{"compound": "hexagonal Ru (ruthenium)", "space_group": "P63/mmc", "system": "(0001) cleavage with Sn replacing Ru atoms at the fracture plane, Sn areal density 3.95 nm⁻², i.e. 1 per 4 in-plane primitive cells, uncharged cell, interlayer spacing 2.13 Å at the cut", "method": "RPBE on rescaled r2SCAN geometries", "remark": "not checked against measurements", "ideal work of separation to form two relaxed surfaces [J/m^2]": 3.54}
{"compound": "Al2O3", "space_group": "R-3c", "system": "cleavage on the (01-11) plane, corundum-type structure, a corrugated cut whose sides interlock by 0.44 Å, with O outermost on both sides", "method": "PBEsol on rescaled r2SCAN geometries", "remark": "not checked against measurements; may depend on the slab's thickness", "relaxed cleavage energy (sum over both faces, 1×1 cell) [J/m^2]": 4.35}
{"compound": "cubic BaSnO3 (barium stannate)", "space_group": "Pm-3m", "system": "mode I cleavage on (100), cubic perovskite, interplanar spacing 2.07 Å at the cleavage plane, asymmetric termination with Ba+O on one face and Sn+O on the other", "method": "PBEsol on rescaled r2SCAN geometries", "remark": "not checked against measurements; may depend on the slab's thickness", "relaxed cleavage energy (sum over both faces, 1×1 cell) [J/m^2]": 2.21, "unrelaxed cleavage energy (total for both faces) [J/m^2]": 2.32}
{"compound": "rhombohedral Ga2O3 (gallium oxide)", "space_group": "R-3c", "system": "mode I cleavage on (0001), α-Al2O3 structure type, two gallium-terminated surfaces, bulk layer spacing 0.60 Å at the cut", "method": "r2SCAN+rVV10 on r2SCAN geometries", "remark": "not checked against measurements", "relaxed cleavage energy (sum over both faces, 1×1 cell) [J/m^2]": 2.92, "unrelaxed cleavage energy (total for both faces) [J/m^2]": 5.82, "σ_max of the rigid traction–separation curve (estimated at the r²SCAN peak position) [GPa]": 39.9}
{"compound": "TiB2", "space_group": "P6/mmm", "system": "cleavage on the (10-10) plane, AlB2-type structure, cut between atomic planes 0.87 Å apart, with B outermost on one side and Ti on the other", "method": "r²SCAN", "remark": "not checked against measurements; r2SCAN probably overstates the clean faces' magnetism", "relaxed cleavage energy (sum over both faces, 1×1 cell) [J/m^2]": 9.30, "unrelaxed cleavage energy (total for both faces) [J/m^2]": 10.38, "σ_max of the rigid traction–separation curve [GPa]": 67.4, "crack opening at the maximum of the traction–separation curve [Å]": 0.53, "rigid W_sep per broken bond [eV]": 0.90}
{"compound": "orthorhombic TiGe2 (titanium digermanide)", "space_group": "Fddd", "system": "mode I cleavage on (001), C54 phase, b < a < c, cleaved at the 2.19 Å interlayer spacing, both surfaces terminated by Ti and Ge", "method": "PBEsol on rescaled r2SCAN geometries", "remark": "not checked against measurements; the slab may have begun to change phase, so it may depend on the thickness", "relaxed cleavage energy (sum over both faces, 1×1 cell) [J/m^2]": 3.53}
{"compound": "CoAl", "space_group": "Pm-3m", "system": "cleavage on the (110) plane, cut between atomic planes 1.99 Å apart, with Co and Al outermost on both sides", "method": "r2SCAN+rVV10 on r2SCAN geometries", "remark": "not checked against measurements", "relaxed cleavage energy (sum over both faces, 1×1 cell) [J/m^2]": 5.38}
{"compound": "orthorhombic Cu-Sn compound Cu3Sn", "space_group": "Pmmn", "system": "mode I cleavage on (010), D0a structure, axes b < c < a, cleaved between planes 2.14 Å apart, mixed Cu/Sn termination on both surfaces", "method": "PBEsol on rescaled r2SCAN geometries", "remark": "not checked against measurements", "relaxed cleavage energy (sum over both faces, 1×1 cell) [J/m^2]": 2.29, "unrelaxed cleavage energy (total for both faces) [J/m^2]": 2.43, "σ_max of the rigid traction–separation curve (estimated at the r²SCAN peak position) [GPa]": 18.4}